[GGA-PBE] Rb2SnI6 (space group Fm-3m), +2.4% biaxial strain in the (001) plane, other dimensions held: mean nearest-neighbor separation = 3.208 Å, distance from iodine to the closest atom in its first coordination shell = 2.904 Å, maximum distance from I to its first-shell neighbors = 2.915 Å
[GGA-PBE] ordered W0.5Mo0.5N (space group P-6m2), +5.4% shear strain between [11-20] and [0001]: mean nearest-neighbor separation = 2.132 Å, distance from tungsten to the closest atom in its first coordination shell = 2.130 Å, maximum distance from W to its first-shell neighbors = 2.255 Å
[GGA-PBEsol] Ni5Pt3CoFe3 (space group Pmmm), +2.25% shear strain between [001] and [100]: mean nearest-neighbor separation = 2.490 Å, distance from platinum to the closest atom in its first coordination shell = 2.534 Å, maximum distance from Pt to its first-shell neighbors = 2.698 Å
[GGA-PBEsol] V3TiO6 (space group R3), +1% biaxial strain in the (0001) plane, other dimensions held: mean nearest-neighbor separation = 1.963 Å, distance from titanium to the closest atom in its first coordination shell = 1.949 Å, maximum distance from Ti to its first-shell neighbors = 2.065 Å
[DFT-LDA] w-boron nitride, +2% uniaxial strain along [1-100], other dimensions held: mean nearest-neighbor separation = 1.559 Å, distance from nitrogen to the closest atom in its first coordination shell = 1.559 Å, maximum distance from N to its first-shell neighbors = 1.575 Å
[DFT-LDA] Fe2BaS3 (space group Cmcm), on the lattice of BaFe2Se3: mean nearest-neighbor separation = 2.344 Å, first-shell ⟨d⟩ at the S site = 2.146 Å
[DFT-LDA] AlMnLu2O6 (space group P4/mmm), on the lattice of La2MnAlO6: mean nearest-neighbor separation = 2.028 Å, mean distance between the lutetium site and the 12 closest atoms = 2.658 Å
[GGA-PBEsol] Mn2AsCl (space group Cm), on the lattice of Mn2PCl: mean nearest-neighbor separation = 2.236 Å, mean distance between the arsenic site and the 4 closest atoms = 2.305 Å
[r²SCAN] ZnSnSe2, two-dimensional structure, on the lattice of SnZnS2: mean nearest-neighbor separation = 2.511 Å, thickness excluding van der Waals radii = 5.103 Å, mean distance between the selenium site and the 3 closest atoms = 2.511 Å
[GGA-PBE] Zr2Al3C4 (space group P63/mmc), +2% biaxial strain in the (11-20) plane, other dimensions held: mean nearest-neighbor separation = 2.142 Å, distance from zirconium to the closest atom in its first coordination shell = 2.355 Å, maximum distance from Zr to its first-shell neighbors = 2.546 Å
[GGA-PBEsol] Ge6Si5C (space group P3m1), -2.4% biaxial strain in the (11-20) plane, other dimensions held: mean nearest-neighbor separation = 2.252 Å, distance from carbon to the closest atom in its first coordination shell = 1.986 Å, maximum distance from C to its first-shell neighbors = 2.244 Å
[GGA-PBEsol] Hf3Mo2CrN6 (space group P3m1), +2% uniaxial strain along [11-20], other dimensions held (remark: not the ground state): mean nearest-neighbor separation = 2.188 Å, distance from hafnium to the closest atom in its first coordination shell = 2.213 Å, maximum distance from Hf to its first-shell neighbors = 2.284 Å
[DFT-LDA] GaPtMn (space group P63/mmc), -2.4% biaxial strain in the (0001) plane, other dimensions held: mean nearest-neighbor separation = 2.475 Å, distance from manganese to the closest atom in its first coordination shell = 2.626 Å, maximum distance from Mn to its first-shell neighbors = 2.736 Å
[GGA-PBE] SnIn (space group Cmme), -4.5% biaxial strain in the (100) plane, other dimensions held: mean nearest-neighbor separation = 3.181 Å, distance from indium to the closest atom in its first coordination shell = 3.181 Å, maximum distance from In to its first-shell neighbors = 3.409 Å
[GGA-PBE] BaSrTi2O6 (space group Fm-3m), +1.12% shear strain between [001] and [110]: mean nearest-neighbor separation = 2.158 Å, distance from oxygen to the closest atom in its first coordination shell = 1.995 Å, maximum distance from O to its first-shell neighbors = 1.995 Å
[GGA-PBEsol] Mg3Sn2O5 (space group I4/mmm), on the lattice of Mg3Zn2O5: mean nearest-neighbor separation = 1.941 Å, mean distance between the tin site and the 6 closest atoms = 2.180 Å
[GGA-PBEsol] ordered Ta0.5Nb0.5SbO5 (space group Pm), +2.4% biaxial strain in the (001) plane, other dimensions held: mean nearest-neighbor separation = 1.958 Å, distance from niobium to the closest atom in its first coordination shell = 1.882 Å, maximum distance from Nb to its first-shell neighbors = 2.270 Å
[r²SCAN] OsTiP (space group P-62m), -3% biaxial strain in the (10-10) plane, other dimensions held: mean nearest-neighbor separation = 2.401 Å, distance from osmium to the closest atom in its first coordination shell = 2.316 Å, maximum distance from Os to its first-shell neighbors = 2.895 Å
[GGA-PBEsol] Ni5PtCo3Fe3 (space group Pm), +2.4% uniaxial strain along [001], other dimensions held: mean nearest-neighbor separation = 2.455 Å, distance from cobalt to the closest atom in its first coordination shell = 2.397 Å, maximum distance from Co to its first-shell neighbors = 2.714 Å
[DFT-LDA] VTaSi4 (space group P2), +3% biaxial strain in the (001) plane, other dimensions held: mean nearest-neighbor separation = 2.551 Å, distance from silicon to the closest atom in its first coordination shell = 2.504 Å, maximum distance from Si to its first-shell neighbors = 3.249 Å
[PBE+D3(BJ)] ReSnSSe3 (space group P3m1), -3% biaxial strain in the (0001) plane, other dimensions held: mean nearest-neighbor separation = 2.577 Å, distance from sulfur to the closest atom in its first coordination shell = 2.403 Å, maximum distance from S to its first-shell neighbors = 2.403 Å
[GGA-PBEsol] Ag5Li3O4 (space group C2/m), on the lattice of In3Ag5O4: mean nearest-neighbor separation = 2.061 Å, first-shell ⟨d⟩ at the Li site = 2.387 Å
[GGA-PBE] Mn3VO8 (space group Pmmm), +1.5% biaxial strain in the (010) plane, other dimensions held (remark: doubtful): mean nearest-neighbor separation = 1.913 Å, distance from oxygen to the closest atom in its first coordination shell = 1.903 Å, maximum distance from O to its first-shell neighbors = 1.973 Å
[GGA-PBEsol] ZrHf2Se6, two-dimensional structure, +1.5% biaxial strain in its plane: mean nearest-neighbor separation = 2.668 Å, thickness excluding van der Waals radii = 3.097 Å, distance from selenium to the closest atom in its first coordination shell = 2.665 Å, maximum distance from Se to its first-shell neighbors = 2.688 Å